Calculated properties

Calculations on Ag2InGaO4 (P-6m2) with PET-MAD-S 1.6 (machine-learned potential) yield a volume of 13.3 Å³ per atom. With r²SCAN+D3(BJ), we obtain for orthorhombic Cd4STe3 (Amm2) a volume of 32.1 Å³ per atom. Calculations on trigonal MoRbTeO6 (P312) (uniaxial [0001] strain of -1%) with DFT-PBEsol yield a volume of 16.8 Å³ per atom. Calculations on cubic Tl2PdBr6 (Fm-3m) with r²SCAN+SOC yield a volume of 30.3 Å³ per atom.